Sr2PtIn2 (C2/m), (001) surface, ending in In over Sr
functional: r2SCAN
outer atoms move out from slab middle (In): -0.22 Å

LaSi3N5 (P212121, orthorhombic), (010)-oriented surface, La-terminated, with N, Si and N beneath
functional: r2SCAN
outer atoms move out from slab middle (La): -0.37 Å

Mg2ZnN2 (I4/mmm, tetragonal), (001)-oriented surface, Mg-terminated, with N beneath
functional: r2SCAN
outer atoms move out from slab middle (Mg): -0.06 Å

Sc5IrIn4 (P4/mmm, tetragonal), (105)-oriented surface, Sc-terminated, with Sc3IrIn4 beneath
functional: r2SCAN
outer atoms move out from slab middle (Sc): 0.11 Å

zircon gadolinium orthovanadate, (101)-oriented surface, Gd-terminated, with 2 O beneath
functional: r2SCAN
outer atoms move out from slab middle (Gd): -0.34 Å

diantimony trisulfide (P-1, triclinic), (001)-oriented surface, S-terminated, with S and Sb beneath
functional: r2SCAN+rVV10
outer atoms move out from slab middle (S): -0.05 Å

BaSi2O4(OH)2·2H2O (P21/c, monoclinic), (100)-oriented surface, H-terminated, with half a layer of O2H2 and OH beneath
functional: r2SCAN
outer atoms move out from slab middle (H): -0.74 Å

As2TeSe2 (C2/m, monoclinic), (201)-oriented surface, Se-terminated, with Se and AsTe beneath
functional: r2SCAN+rVV10
outer atoms move out from slab middle (Se): -0.02 Å